At the r²SCAN level, SnGaAgSc [Pmmm, orthorhombic] shows a wavenumber of the lowest-lying optical phonon at the Brillouin zone centre (negative if imaginary) of 64.28 cm-1, an electron-phonon coupling strength λ of 0.396 and an electron mean free path at 300 K of 9.991 nm.
According to MACE-MPA-0 (machine-learned potential), Ga3BNP3 [Cm] has a wavenumber of the lowest-lying optical phonon at the Brillouin zone centre (negative if imaginary) of 75.44 cm-1.
At the GGA-PBEsol level, V4SiC2S [P-6m2, hexagonal] shows a wavenumber of the lowest-lying optical phonon at the Brillouin zone centre (negative if imaginary) of 139.4 cm-1, a basal-plane ρe-ph at 300 K of 26.45 μΩ cm, a phonon contribution to the c-axis resistivity at 300 K of 48.26 μΩ cm, an electron-phonon coupling strength λ of 0.499 and an electron mean free path at 300 K of 3.880 nm.
At the HSE level, AgTiZr2 [P4/mmm, tetragonal] shows a wavenumber of the lowest-lying optical phonon at the Brillouin zone centre (negative if imaginary) of 102.0 cm-1.
At the HSE06+D3(BJ) level, TlClBr2 [P1, triclinic] shows a wavenumber of the lowest-lying optical phonon at the Brillouin zone centre (negative if imaginary) of 33.54 cm-1.
According to r²SCAN, Zn3HfLi2 [P4/mmm, tetragonal] has a wavenumber of the lowest-lying optical phonon at the Brillouin zone centre (negative if imaginary) of 78.04 cm-1.
According to DFT-LDA, F [Cmce] (at 3 GPa) has a wavenumber of the lowest-lying optical phonon at the Brillouin zone centre (negative if imaginary) of 65.03 cm-1.
At the PET-OMAD-S (machine-learned potential) level, AlCuTi [Immm, orthorhombic] shows a wavenumber of the lowest-lying optical phonon at the Brillouin zone centre (negative if imaginary) of 61.94 cm-1.
At the MACE-MPA-0 (machine-learned potential) level, orthorhombic NiGe (-2% biaxial strain in the (001) plane) shows a wavenumber of the lowest-lying optical phonon at the Brillouin zone centre (negative if imaginary) of 94.08 cm-1.
At the MACE-MPA-0 (machine-learned potential) level, La2MgSiO6 [I4/m, tetragonal] shows a wavenumber of the lowest-lying optical phonon at the Brillouin zone centre (negative if imaginary) of -59.96 cm-1.
According to r²SCAN, BiCd3ClI2 [Pm, monoclinic] has a wavenumber of the lowest-lying optical phonon at the Brillouin zone centre (negative if imaginary) of 13.60 cm-1.
At the GGA-PBEsol level, Nb4Au [I4/m] shows a wavenumber of the lowest-lying optical phonon at the Brillouin zone centre (negative if imaginary) of 109.6 cm-1.
At the HSEsol level, RbCrF6 [R-3] (-2.4% biaxial strain in the (0001) plane) shows a wavenumber of the lowest-lying optical phonon at the Brillouin zone centre (negative if imaginary) of -187.1 cm-1.
According to rev-vdW-DF2, 1T-TaSe2 [P-3m1, trigonal] has a wavenumber of the lowest-lying optical phonon at the Brillouin zone centre (negative if imaginary) of 150.2 cm-1.
At the GAM level, Cu3Au-type Pt3V (+3% uniaxial strain along [001]) shows a wavenumber of the lowest-lying optical phonon at the Brillouin zone centre (negative if imaginary) of 116.2 cm-1.
According to r²SCAN, SnAu4Sb [P4mm, tetragonal] (remark: doubtful: it relaxed to a cell whose proportions differ from the given one's by over 8%) has a wavenumber of the lowest-lying optical phonon at the Brillouin zone centre (negative if imaginary) of 26.74 cm-1.
According to PET-OMat-S (machine-learned potential), PtFe5 [Cmmm, orthorhombic] has a wavenumber of the lowest-lying optical phonon at the Brillouin zone centre (negative if imaginary) of 121.9 cm-1.
According to GGA-PBEsol, GeSi10C [P3m1, trigonal] has a wavenumber of the lowest-lying optical phonon at the Brillouin zone centre (negative if imaginary) of 64.14 cm-1.
According to Stillinger-Weber (force field), Zn2Cd2Se3Te [Pm, monoclinic] has a wavenumber of the lowest-lying optical phonon at the Brillouin zone centre (negative if imaginary) of 70.62 cm-1.
At the GGA-PBEsol level, ZnHg3SeTe3 [Pmm2, orthorhombic] (+2.4% biaxial strain in the (001) plane, other dimensions held) shows a wavenumber of the lowest-lying optical phonon at the Brillouin zone centre (negative if imaginary) of 23.67 cm-1.
According to HSE, ScRu2GeP [I4mm] has a wavenumber of the lowest-lying optical phonon at the Brillouin zone centre (negative if imaginary) of 144.4 cm-1.
According to HISS, AlHf4 [I4/m, tetragonal] has a wavenumber of the lowest-lying optical phonon at the Brillouin zone centre (negative if imaginary) of 66.46 cm-1.
According to MEAM (force field), MnCo [Pmma] (at 4 GPa) has a wavenumber of the lowest-lying optical phonon at the Brillouin zone centre (negative if imaginary) of 130.7 cm-1.
At the r²SCAN level, BaSi2 [P6/mmm, hexagonal] (-1% biaxial strain in the (11-20) plane) shows a wavenumber of the lowest-lying optical phonon at the Brillouin zone centre (negative if imaginary) of -72.43 cm-1.
At the GGA-PBEsol level, TaSnK2O6 [Fm-3m, cubic] shows a wavenumber of the lowest-lying optical phonon at the Brillouin zone centre (negative if imaginary) of 149.3 cm-1.
According to GGA-PBEsol, Sn2Ge2SSe3 [R3m, rhombohedral] (-1.5% uniaxial strain along [11-20]) (remark: doubtful: it relaxed to a cell whose proportions differ from the given one's by over 8%) has a wavenumber of the lowest-lying optical phonon at the Brillouin zone centre (negative if imaginary) of 29.20 cm-1.
At the MACE-MPA-0 (machine-learned potential) level, CaSnO3 [R-3] (-2% uniaxial strain along [11-20]) shows a wavenumber of the lowest-lying optical phonon at the Brillouin zone centre (negative if imaginary) of 143.0 cm-1.
At the GGA-PBEsol level, Al2CuNiCo [P3m1, trigonal] shows a wavenumber of the lowest-lying optical phonon at the Brillouin zone centre (negative if imaginary) of 140.2 cm-1.
At the PBEsol+D3 level, Te [P3121] (+1% uniaxial strain along [0001]) (remark: doubtful: it relaxed to a cell whose proportions differ from the given one's by over 8%) shows a wavenumber of the lowest-lying optical phonon at the Brillouin zone centre (negative if imaginary) of 81.26 cm-1.
At the PET-MAD-S 1.6 (machine-learned potential) level, AlAg4 [C2/m, monoclinic] shows a wavenumber of the lowest-lying optical phonon at the Brillouin zone centre (negative if imaginary) of 70.98 cm-1.
At the HSE level, InZnZr2 [Pmmm, orthorhombic] shows a wavenumber of the lowest-lying optical phonon at the Brillouin zone centre (negative if imaginary) of 115.3 cm-1.
At the MACE-MPA-0 (machine-learned potential) level, AlRhW2 [I4/mmm, tetragonal] shows a wavenumber of the lowest-lying optical phonon at the Brillouin zone centre (negative if imaginary) of 40.31 cm-1.